Computed values

formula, symmetry, case, functional, result
SbAs7S12, Pm, -, GLLB-SC, conduction-band effective mass 0.38 m₀
ordered Ba0.5Sr0.5F2, P4/nmm, "(100) slab, t_film = 8.4 Å", RPBE, valence band maximum below the vacuum level 6.27 eV
silicon dioxide, C2, -, PBE, "lattice parameter a 7.664 angstrom; b lattice parameter 12.06 angstrom; unit-cell edge length c 4.963 angstrom; ∠(a, c) of the conventional cell 113.7 °"
PtCoAl, I4mm, "(100) slab, t_film = 5.5 Å", PBEsol, calculated band gap 0.00 eV